| compound | space group | case | expt. | functional | remark | result |
|---|---|---|---|---|---|---|
| HgCdO2 | R3m | at the lattice parameters of HgZnO2 | - | SevenNet-l3i5 (machine-learned potential) | - | lowest Γ-point phonon frequency excluding acoustic modes (imaginary reported as negative) -53.63 cm⁻¹ |
| NaCl-type TlBr | - | +1.2% axial strain in the [001] direction | unstrained TlBr (Pm-3m): zone-centre TO phonon = 43 cm⁻¹ (infrared reflectivity oscillator fit) | DFT-PBEsol | without LO-TO splitting | top zone-centre optical mode 60 cm⁻¹ |
| Ti2Ag | I4/mmm | +3% axial strain in the [110] direction | - | DFT-r2SCAN | - | cell volume per atom 17 Å³ per atom |
| beta-tin Si | - | - | - | DFT-PBEsol | - | near-Fermi-level density of states (DOS, window half-width ≈ 0.2 eV) 0.357 states/eV per atom; mean Fermi velocity ⟨v_F⟩ 12.56 10⁵ m/s |
| ZrHf3O8 | C222 | - | - | DFT-PBEsol | - | longest O–X distance (X = first-shell neighbor) 2.142 Å |
| rutile MoO2 | P42/mnm | - | - | DFT-PBEsol | doubtful | near-Fermi-level density of states (DOS, window half-width ≈ 0.2 eV) 0.526 states/eV per atom |
| Cr3RuAs4 | P2/m | - | - | DFT-PBEsol | - | near-Fermi-level density of states (DOS, window half-width ≈ 0.2 eV) 0.623 states/eV per atom; spin polarization near E_F 10.77 %; max. atomic spin moment m_s 2.602 Bohr magnetons |
| CsRbSn2I6 | P4/mmm | - | - | PET-OMat-S+D3(BJ) (machine-learned potential) | without LO-TO splitting | top zone-centre optical mode 118 cm⁻¹ |